Simulation summary

Co2Ni3Cu2Al7 (space group Amm2) was studied in r²SCAN, where its electronic DOS in a window of about ±0.4 eV centered on the Fermi energy equals 0.365 states/eV per atom.
Mn3Sn2 (space group Pnma, #62) was studied in PBEsol, where its calculated band gap equals 0.00 eV.
Cu2CdSnS2Se2 (space group P1, #1) (P1 ordering, 67% unlike pairs) was studied in PBE0 (remark: doubtful: it includes the strain energy of another functional's geometry), where its E − E(C2 ordering) equals 9.785 meV atom⁻¹.
C7H10O5 (space group P21) was studied in optB88-vdW, where its calculated band gap equals 4.55 eV.
Zn3CdHgSeTe4 (space group Pm, #6) (uniaxially strained by +3% along [010], zero transverse strain) was studied in HSEsol, where its calculated direct gap E_g,dir equals 0.630 eV.
Within PET-OMat-S (machine-learned potential), CaYLi2Ga2 (space group P-3m1) is found to have a stiffness matrix element C44 of 15.26 GPa, a ν_VRH of 0.251, a longitudinal acoustic velocity (polycrystalline average) of 4.146 km s⁻¹, a transverse elastic wave velocity in the polycrystal of 2.390 km s⁻¹ and a θ_D from elastic constants of 279.1 K.
Pb2BiTaO6 (space group C2/m, #12) (ε_biax = -2% in the (100) plane) was studied in rev-vdW-DF2, where its hole effective mass (harmonic mean over directions) equals 0.516 m₀, its strain energy equals 9.221 meV atom⁻¹ and its average in-plane stress (tensile positive) equals -5.063 GPa.
InCuSnS3 (space group Ama2, #40) was studied in PBEsol, where its average volume per atom equals 19.8 Å^3/atom.
Within PET-OMat-S (machine-learned potential), V5RuSi2 (space group P-4m2) (remark: without LO-TO splitting) is found to have a highest-frequency Γ mode without LO–TO splitting of 372 cm^-1.
Within PBEsol, Ta2Nb2Ni5 (space group Immm, #71) is found to have a formation energy from the elements of -0.13 eV atom⁻¹.
Within MACE-MPA-0 (machine-learned potential), LaNiSn2 (space group Cmcm) is found to have an average volume per atom of 23.9 Å^3/atom.
Co6TaSi4 (space group P-6m2, #187) was studied in PBEsol, where its average volume per atom equals 11.3 Å^3/atom.
USn (space group R-3m) (+1.6% uniaxial strain along [0001]) was studied in HSE06 (remark: doubtful: it relaxed to a cell whose proportions differ from the given one's by over 8%), where its electronic DOS in a window of about ±0.2 eV centered on the Fermi energy equals 0.578 states/eV per atom, its spin polarization near the Fermi level equals 4.01 %, its highest spin magnetic moment among all atomic sites equals 2.043 μ_B, its strain energy equals 3.118 meV atom⁻¹ and its axial stress under uniaxial loading (tensile positive) equals 2.354 GPa.
Within HLE17, LuNiSi2 (space group Cmcm, #63) is found to have a calculated band gap of 0.00 eV.
TiAlN2 (space group Cm) was studied in HSE06, where its calculated band gap equals 0.00 eV.
Within HSE06, Au3Sn (space group Fm-3m, #225) is found to have an electronic DOS in a window of about ±0.2 eV centered on the Fermi energy of 0.195 states/eV per atom and a Fermi-surface average of v_F of 12.14 10⁵ m/s.